Computed values

r²SCAN+U predicts that monoclinic CrO₅PZn (space group C2/c, No. 15) has a mean atoms-in-molecules (AIM) charge on Zn of 1.37 e, a mean atoms-in-molecules (AIM) charge on Cr of 1.97 e, a mean atoms-in-molecules (AIM) charge on P of 3.87 e and a mean atoms-in-molecules (AIM) charge on O of -1.44 e.
r2SCAN gives monoclinic IrRu₃V₂ (space group P2/m, No. 10) a mean atoms-in-molecules (AIM) charge on V of 1.14 e, a mean atoms-in-molecules (AIM) charge on Ru of -0.56 e and a mean atoms-in-molecules (AIM) charge on Ir of -0.60 e.
r2SCAN gives orthorhombic Ru₆SbTi₅ (space group Immm, No. 71) a mean atoms-in-molecules (AIM) charge on Ti of 1.45 e, a mean atoms-in-molecules (AIM) charge on Ru of -1.24 e and a mean atoms-in-molecules (AIM) charge on Sb of 0.14 e.
r²SCAN+rVV10 predicts that RbSbCl6 (space group C2/c) has a mean atoms-in-molecules (AIM) charge on Rb of 0.89 e, a mean atoms-in-molecules (AIM) charge on Sb of 2.36 e and a mean atoms-in-molecules (AIM) charge on Cl of -0.54 e.
r2SCAN predicts that orthorhombic N₂PdTi₄ (space group Cmcm, No. 63) has a mean atoms-in-molecules (AIM) charge on Ti of 1.43 e, a mean atoms-in-molecules (AIM) charge on Pd of -1.91 e and a mean atoms-in-molecules (AIM) charge on N of -1.90 e.
r2SCAN predicts that Hf3Rh2Al3 (space group P-62m) has a mean atoms-in-molecules (AIM) charge on Hf of 1.51 e, a mean atoms-in-molecules (AIM) charge on Rh of -2.14 e and a mean atoms-in-molecules (AIM) charge on Al of -0.08 e.
r²SCAN+rVV10 gives tetragonal Ba₂Bi₄In (space group I4/mmm, No. 139) a mean atoms-in-molecules (AIM) charge on Ba of 1.21 e, a mean atoms-in-molecules (AIM) charge on In of -0.03 e and a mean atoms-in-molecules (AIM) charge on Bi of -0.60 e.
r2SCAN gives tetragonal As₂CeGdO₂Zn₂ (space group P4mm, No. 99) a mean atoms-in-molecules (AIM) charge on Ce of 1.99 e, a mean atoms-in-molecules (AIM) charge on Gd of 2.06 e, a mean atoms-in-molecules (AIM) charge on Zn of 0.51 e, a mean atoms-in-molecules (AIM) charge on As of -1.19 e and a mean atoms-in-molecules (AIM) charge on O of -1.35 e.
r2SCAN predicts that tetragonal CaIr₄Si₃ (space group P4/mmm, No. 123) has a mean atoms-in-molecules (AIM) charge on Ca of 1.41 e, a mean atoms-in-molecules (AIM) charge on Ir of -1.30 e and a mean atoms-in-molecules (AIM) charge on Si of 1.26 e.
r2SCAN predicts that Mg2AuZn (space group P4/mmm) has a mean atoms-in-molecules (AIM) charge on Mg of 1.58 e, a mean atoms-in-molecules (AIM) charge on Au of -1.89 e and a mean atoms-in-molecules (AIM) charge on Zn of -1.28 e.
r2SCAN predicts that Ta14WSn (space group Cmmm) has a mean atoms-in-molecules (AIM) charge on Ta of 0.12 e, a mean atoms-in-molecules (AIM) charge on W of -0.86 e and a mean atoms-in-molecules (AIM) charge on Sn of -0.79 e.
r2SCAN gives monoclinic GdINa₂O₆ (space group P2₁/c, No. 14) a mean atoms-in-molecules (AIM) charge on Na of 0.89 e, a mean atoms-in-molecules (AIM) charge on Gd of 2.21 e, a mean atoms-in-molecules (AIM) charge on I of 3.71 e and a mean atoms-in-molecules (AIM) charge on O of -1.28 e.
r2SCAN predicts that cubic BaF₆O₄Zr₃ (space group Fm3̄m, No. 225) has a mean atoms-in-molecules (AIM) charge on Ba of 1.69 e, a mean atoms-in-molecules (AIM) charge on Zr of 2.77 e, a mean atoms-in-molecules (AIM) charge on O of -1.31 e and a mean atoms-in-molecules (AIM) charge on F of -0.79 e.
r2SCAN gives rhombohedral La₂RhSr (space group R3m, No. 160) a mean atoms-in-molecules (AIM) charge on La of 0.86 e and a mean atoms-in-molecules (AIM) charge on Rh of -1.90 e.
r²SCAN+rVV10 predicts that Sr5Ge2P6 (space group Pbam) has a mean atoms-in-molecules (AIM) charge on Sr of 1.43 e, a mean atoms-in-molecules (AIM) charge on Ge of 0.55 e and a mean atoms-in-molecules (AIM) charge on P of -1.37 e.
r2SCAN gives monoclinic Ag₅Ga₆Mg (space group C2/m, No. 12) a mean atoms-in-molecules (AIM) charge on Mg of 1.57 e, a mean atoms-in-molecules (AIM) charge on Ag of -0.27 e and a mean atoms-in-molecules (AIM) charge on Ga of -0.03 e.